compound, space group, system, functional, remark, result
Fe₃Cr₃GeAs₂, P-62m, -, HISS, "doubtful: the run may have ended in a false, metastable or unconverged electronic or spin state", density of states within about 0.2 eV of the Fermi level 0.209 states/eV per atom; spin polarisation near the Fermi level -31.09 %; largest spin moment on one atom 3.482 μB
FeZr₃(100) slab, Cmcm, d_slab = 8.1 Å, r2SCAN, -, surface energy 1.63 J/m²
SnGa₂Sc₅, Fmmm, "Zn_Sn, 1-in-4 replacement", PET-OMat-S (machine-learned potential), -, substitution energy 1.45 eV
Pt₈Mo(100) slab, I4/mmm, d_slab = 8.3 Å, PBEsol, -, density of states within about 0.2 eV of the Fermi level 1.105 states/eV per atom